Computed values

TaRh₅Ga₄ [P4/mmm] | DFT (r2SCAN) | interband ε2 (3 eV): 15 | interband ε2 (5 eV): 7.1
EuZrS₃ [Pnma] | DFT (r2SCAN) | interband ε2 (3 eV): 7.4 | interband ε2 (5 eV): 5.7
HfTiRh [P4/mmm] | DFT (r2SCAN) | interband ε2 (0.5 eV): 80 | interband ε2 (0.75 eV): 52 | interband ε2 (1 eV): 33 | interband ε2 (1.25 eV): 28 | interband ε2 (1.5 eV): 28 | interband ε2 (2 eV): 29
Zr₃C₂ [Fddd] | DFT (r2SCAN) | interband ε2 (0.5 eV): 52 | interband ε2 (0.75 eV): 28 | interband ε2 (1 eV): 26 | interband ε2 (1.25 eV): 20 | interband ε2 (1.5 eV): 18 | interband ε2 (2 eV): 14
Ba2Au7Ge [P-4m2] | DFT (r2SCAN) | interband ε2 (0.5 eV): 32 | interband ε2 (0.75 eV): 33 | interband ε2 (1 eV): 30 | interband ε2 (1.25 eV): 30 | interband ε2 (1.5 eV): 23 | interband ε2 (2 eV): 21
Cu3GeSe4 [I-42m] | DFT (r2SCAN) | interband ε2 (3 eV): 4.8 | interband ε2 (5 eV): 7.2
Mo₆AlGe [Pm-3] | DFT (r2SCAN) | interband ε2 (0.5 eV): 63 | interband ε2 (0.75 eV): 53 | interband ε2 (1 eV): 42 | interband ε2 (1.25 eV): 34 | interband ε2 (1.5 eV): 36 | interband ε2 (2 eV): 32
MoNi [P2₁/m] | DFT (r2SCAN) | interband ε2 (0.5 eV): 73 | interband ε2 (0.75 eV): 64 | interband ε2 (1 eV): 46 | interband ε2 (1.25 eV): 38 | interband ε2 (1.5 eV): 36 | interband ε2 (2 eV): 34
SrCuZnGe₂ [I-4m2] | DFT (r2SCAN) | interband ε2 (0.5 eV): 12 | interband ε2 (0.75 eV): 15 | interband ε2 (1 eV): 9.7 | interband ε2 (1.25 eV): 9.6 | interband ε2 (1.5 eV): 19 | interband ε2 (2 eV): 15
V₆FeCo [Pm-3] | DFT (r2SCAN) | interband ε2 (3 eV): 18 | interband ε2 (5 eV): 11
Zr2SiP3 [P-4m2] | DFT (r2SCAN) | interband ε2 (0.5 eV): 24 | interband ε2 (0.75 eV): 19 | interband ε2 (1 eV): 22 | interband ε2 (1.25 eV): 18 | interband ε2 (1.5 eV): 15 | interband ε2 (2 eV): 17
Ba₂AuBi₅ [I4mm] | r²SCAN+rVV10 | interband ε2 (0.5 eV): 90 | interband ε2 (0.75 eV): 61 | interband ε2 (1 eV): 43 | interband ε2 (1.25 eV): 27 | interband ε2 (1.5 eV): 20 | interband ε2 (2 eV): 13
Sr2Cu2Al [C2/c] | DFT (r2SCAN) | interband ε2 (0.5 eV): 76 | interband ε2 (0.75 eV): 50 | interband ε2 (1 eV): 30 | interband ε2 (1.25 eV): 24 | interband ε2 (1.5 eV): 19 | interband ε2 (2 eV): 13
Y₂Pd [Pnma] | DFT (r2SCAN) | interband ε2 (3 eV): 8.6 | interband ε2 (5 eV): 7.9
Ta₂Zn₃Al₃ [Pmmm] | DFT (r2SCAN) | interband ε2 (3 eV): 15 | interband ε2 (5 eV): 13
CaYCuAu [Amm2] | DFT (r2SCAN) | interband ε2 (3 eV): 6.9 | interband ε2 (5 eV): 3.9
BaPd₂Sn₂ [C2/m] | DFT (r2SCAN) | interband ε2 (3 eV): 7.0 | interband ε2 (5 eV): 6.9
BaU₄O₁₀ [I4/mmm] | r²SCAN+U | interband ε2 (3 eV): 1.4 | interband ε2 (5 eV): 4.4
MoPt2 [Immm] | DFT (r2SCAN) | interband ε2 (0.5 eV): 33 | interband ε2 (0.75 eV): 38 | interband ε2 (1 eV): 50 | interband ε2 (1.25 eV): 44 | interband ε2 (1.5 eV): 33 | interband ε2 (2 eV): 39
La₂YAu₃ [Cmmm] | DFT (r2SCAN) | interband ε2 (3 eV): 4.6 | interband ε2 (5 eV): 8.8
LiRhPdIn [F-43m] | DFT (r2SCAN) | interband ε2 (0.5 eV): 17 | interband ε2 (0.75 eV): 21 | interband ε2 (1 eV): 27 | interband ε2 (1.25 eV): 28 | interband ε2 (1.5 eV): 24 | interband ε2 (2 eV): 19
Sc₅Al₂Sn [I4/mcm] | DFT (r2SCAN) | interband ε2 (0.5 eV): 53 | interband ε2 (0.75 eV): 43 | interband ε2 (1 eV): 43 | interband ε2 (1.25 eV): 33 | interband ε2 (1.5 eV): 20 | interband ε2 (2 eV): 12
TiPt₉Al₂ [P4/mmm] | DFT (r2SCAN) | interband ε2 (3 eV): 21 | interband ε2 (5 eV): 5.7
La₂YScBi₄ [P2/m] | r²SCAN+rVV10 | interband ε2 (0.5 eV): 2.3 | interband ε2 (0.75 eV): 5.0 | interband ε2 (1 eV): 16 | interband ε2 (1.25 eV): 16 | interband ε2 (1.5 eV): 14 | interband ε2 (2 eV): 13
Zr₃NiAl₂C [Fd-3m] | DFT (r2SCAN) | interband ε2 (0.5 eV): 42 | interband ε2 (0.75 eV): 48 | interband ε2 (1 eV): 37 | interband ε2 (1.25 eV): 33 | interband ε2 (1.5 eV): 33 | interband ε2 (2 eV): 19
Sr₃Fe₂GeO₉ [P-3m1] | r²SCAN+U | interband ε2 (0.5 eV): 7.6 | interband ε2 (0.75 eV): 7.4 | interband ε2 (1 eV): 7.4 | interband ε2 (1.25 eV): 9.8 | interband ε2 (1.5 eV): 8.5 | interband ε2 (2 eV): 3.0
YIr₃Cu₂ [P6/mmm] | DFT (r2SCAN) | interband ε2 (0.5 eV): 103 | interband ε2 (0.75 eV): 83 | interband ε2 (1 eV): 55 | interband ε2 (1.25 eV): 43 | interband ε2 (1.5 eV): 43 | interband ε2 (2 eV): 25
Ca₅Pt₂Ag₂ [Cmce] | DFT (r2SCAN) | interband ε2 (3 eV): 6.1 | interband ε2 (5 eV): 3.6
Sr₂Ag₃Al₅ [Ibam] | DFT (r2SCAN) | interband ε2 (0.5 eV): 96 | interband ε2 (0.75 eV): 43 | interband ε2 (1 eV): 26 | interband ε2 (1.25 eV): 19 | interband ε2 (1.5 eV): 19 | interband ε2 (2 eV): 14
Ni2NbGa [P63/mmc] | DFT (r2SCAN) | interband ε2 (0.5 eV): 20 | interband ε2 (0.75 eV): 23 | interband ε2 (1 eV): 35 | interband ε2 (1.25 eV): 16 | interband ε2 (1.5 eV): 15 | interband ε2 (2 eV): 36
Hf2NbN3 [C2/m] | DFT (r2SCAN) | interband ε2 (0.5 eV): 41 | interband ε2 (0.75 eV): 24 | interband ε2 (1 eV): 47 | interband ε2 (1.25 eV): 49 | interband ε2 (1.5 eV): 29 | interband ε2 (2 eV): 11
YMg2Au2Zn2 [R-3m] | DFT (r2SCAN) | interband ε2 (3 eV): 7.9 | interband ε2 (5 eV): 7.5